At the r2SCAN level, ordered Cs₀.₅Li₀.₅F in C2/c shows a shear modulus of 11.8 GPa and a Young's modulus of 32 GPa.
At the r2SCAN+U level, TlBa₂MnO₅ in Ima2 shows a density of 7.28 g/cm³.